DFT results

Task: estimate the scalar-relativistic r²SCAN result for an isolated pair of neutral He and Rh atoms (lowest electronic state found, spin-unrestricted).
Answer: expectation value of the S² operator with the atoms 0.07 Å apart 0.75, expectation value of the S² operator with the atoms 0.1 Å apart 0.75, expectation value of the S² operator with the atoms 0.125 Å apart 0.75, expectation value of the S² operator with the atoms 0.15 Å apart 0.75, expectation value of the S² operator with the atoms 0.2 Å apart 0.75 and expectation value of the S² operator with the atoms 0.25 Å apart 0.75

Task: estimate the LAK on r²SCAN geometries result for an O atom (bonded to 1 In and 2 Zn; 3.09 Å from the defect) at an O vacancy holding one H (charge +1; as H on metal; the missing O was bonded to 1 In and 2 Zn; nearest metals In at 1.8 Å, Zn at 2.1 Å, Zn at 2.7 Å, In at 3.6 Å and In at 3.6 Å) in amorphous In-Zn oxide (In:Zn = 5:1) (remark: such values missed their lab check; a learned potential made the glass).
Answer: ¹⁷O quadrupole coupling constant (C_Q) 3.15 MHz

Task: estimate the r²SCAN+rVV10 result for Ag_6 cluster on Si(111):H with each top-layer Si atom bonded to one H (unreacted with the surface) (remark: this method missed its lab check; a larger cell may hold a lower, longer shape; rests on an intact structure that is metastable against reacting with the surface).
Answer: energy of the heaped or upright form less the flat-lying form -0.09 eV

Q: What does HISS give for defect complex V_O + 2 F near the heterointerface of an amorphous Al₂O₃ film on amorphous InGaZnO₄ (2.4 Å into the amorphous InGaZnO4 from interface 1) (remark: one site in one model; a nearby site is lower; a lower state of another sort isn't counted; a lower structure may be missing; not checked against measurements)?
A: The passivation reaction energy at the midgap Fermi level of amorphous InGaZnO₄, chemical potential set by F₂ molecules (negative if exothermic) is -6.23 eV and the passivation reaction energy ΔE (reactants 2 HF, product H₂, negative if exothermic), EF at amorphous InGaZnO₄ midgap is -0.15 eV.